Simulation summary

r²SCAN predicts that Ca₃NiSi₂ (Pnma) has a n(Ni 3d) per atom summed over filled states of 9.0, an occupied Ni 3d band centre relative to EF of -1.97 eV, a n(Si 3p) per atom summed over filled states of 3.9 and an occupied Si 3p band centre relative to EF of -1.88 eV.
r²SCAN predicts that AgRh₄Sc₅ (P4/mmm) has a n(Sc 3d) per atom summed over filled states of 1.8, an occupied Sc 3d band centre relative to EF of -2.49 eV, a n(Rh 4d) per atom summed over filled states of 8.4, an occupied Rh 4d band centre relative to EF of -2.90 eV, a n(Ag 4d) per atom summed over filled states of 9.8 and an occupied Ag 4d band centre relative to EF of -5.42 eV.
r²SCAN predicts that CaO₁₂Rb₄U₃ (Im-3m) has a n(Rb 4p) per atom summed over filled states of 5.9, a band center ε_4p − E_VBM of occupied Rb states of -8.86 eV, a n(U 6d) per atom summed over filled states of 1.8, a band center ε_6d − E_VBM of occupied U states of -2.88 eV, a n(U 5f) per atom summed over filled states of 2.5 and a band center ε_5f − E_VBM of occupied U states of -1.71 eV.
r2SCAN+rVV10 gives C₁₁H₆Li₂N₆O (Ima2) a n(C 2p) per atom summed over filled states of 2.6, a band center ε_2p − E_VBM of occupied C states of -5.35 eV, a n(O 2p) per atom summed over filled states of 4.6, a band center ε_2p − E_VBM of occupied O states of -4.56 eV, a n(N 2p) per atom summed over filled states of 3.6 and a band center ε_2p − E_VBM of occupied N states of -3.74 eV.
r²SCAN gives ScW (P4/nmm) a n(Sc 3d) per atom summed over filled states of 1.8, an occupied Sc 3d band centre relative to EF of -1.30 eV, a n(W 5d) per atom summed over filled states of 5.1 and an occupied W 5d band centre relative to EF of -2.11 eV.
r2SCAN+U gives double perovskite Bi₂MnNiO₆ (P2₁/c) a n(Mn 3d) per atom summed over filled states of 4.8, a band center ε_3d − E_VBM of occupied Mn states of -4.45 eV, a n(O 2p) per atom summed over filled states of 5.0 and a band center ε_2p − E_VBM of occupied O states of -3.28 eV.
r²SCAN predicts that Y3Zn4Ge4 (Immm) has a n(Ge 4p) per atom summed over filled states of 3.6 and an occupied Ge 4p band centre relative to EF of -3.51 eV.
r²SCAN gives Ho3Ni6Al2 (Im-3m) a n(Ho 5d) per atom summed over filled states of 2.3, an occupied Ho 5d band centre relative to EF of -2.49 eV, a n(Ni 3d) per atom summed over filled states of 8.9, an occupied Ni 3d band centre relative to EF of -2.07 eV, a n(Al 3p) per atom summed over filled states of 2.4 and an occupied Al 3p band centre relative to EF of -3.23 eV.
r²SCAN gives Ca2Ir2Ge (C2/c) a n(Ir 5d) per atom summed over filled states of 8.4, an occupied Ir 5d band centre relative to EF of -2.60 eV, a n(Ge 4s) per atom summed over filled states of 1.6, an occupied Ge 4s band centre relative to EF of -9.14 eV, a n(Ge 4p) per atom summed over filled states of 3.1 and an occupied Ge 4p band centre relative to EF of -3.62 eV.
r²SCAN predicts that AgO₄PdRh (Imma) has a n(O 2p) per atom summed over filled states of 4.9 and a band center ε_2p − E_VBM of occupied O states of -4.71 eV.
r²SCAN gives Ti2Pd5Pt (Pbam) a n(Ti 3d) per atom summed over filled states of 2.7, an occupied Ti 3d band centre relative to EF of -3.19 eV, a n(Pd 4d) per atom summed over filled states of 9.3, an occupied Pd 4d band centre relative to EF of -3.81 eV, a n(Pt 5d) per atom summed over filled states of 9.0 and an occupied Pt 5d band centre relative to EF of -4.15 eV.
r2SCAN+rVV10 predicts that BiLa₄Se₂Si (P2/m) has a n(Bi 6s) per atom summed over filled states of 1.5, an occupied Bi 6s band centre relative to EF of -10.68 eV, a n(Bi 6p) per atom summed over filled states of 3.6, an occupied Bi 6p band centre relative to EF of -2.12 eV, a n(Se 4p) per atom summed over filled states of 4.6 and an occupied Se 4p band centre relative to EF of -4.02 eV.
r²SCAN predicts that Ca₂O₂S₂Sn (C2/m) has a n(S 3p) per atom summed over filled states of 5.0 and a band center ε_3p − E_VBM of occupied S states of -1.49 eV.
r2SCAN+rVV10 predicts that BaK₈Te₆ (I-42m) has a n(Te 5p) per atom summed over filled states of 5.2 and an occupied Te 5p band centre relative to EF of -0.91 eV.
r²SCAN predicts that InHfF5 (P21/c) has a n(F 2p) per atom summed over filled states of 5.6 and a band center ε_2p − E_VBM of occupied F states of -4.39 eV.
r²SCAN predicts that HfTa4Nb2 (Ama2) has a n(Hf 5d) per atom summed over filled states of 3.1, an occupied Hf 5d band centre relative to EF of -1.80 eV, a n(Ta 5d) per atom summed over filled states of 4.0, an occupied Ta 5d band centre relative to EF of -1.78 eV, a n(Nb 4d) per atom summed over filled states of 4.3 and an occupied Nb 4d band centre relative to EF of -1.89 eV.